With HSE06+D3(BJ), we obtain for a sheet of PtS2 (space group P63mc) (1 layer) a calculated lowest direct bandgap of 2.869 eV. With HISS, we obtain for ZrSn4S10 (space group C2/m) a calculated lowest direct bandgap of 2.401 eV and a harmonic mean of the directional hole effective masses of 0.678 m_0. Calculations on Ge2Si5 (001) (space group C2/m) (17.6 Å slab, dangling bonds saturated with H) with r²SCAN yield a calculated lowest direct bandgap of 1.074 eV. Calculations on the (001) surface of wolframite InTaO4 (space group P2/c) (10.3 Å film) with PBEsol yield a calculated lowest direct bandgap of 2.767 eV. With PBEsol, we obtain for Sn4SSe7 (space group Cm) a calculated lowest direct bandgap of 0.727 eV. With HSE06, we obtain for BaN3Cl (010) (space group P2_1/m) (6.7 Å slab) a calculated lowest direct bandgap of 5.330 eV. With HSE06, we obtain for the (010) surface of Cd4ZnSe2Te3 (space group Imm2) (4.4 Å film) a calculated lowest direct bandgap of 2.505 eV. With HSE06, we obtain for a free-standing 2D crystal of PbGeI4 (space group C2/m) (4 monolayers) a calculated lowest direct bandgap of 2.820 eV.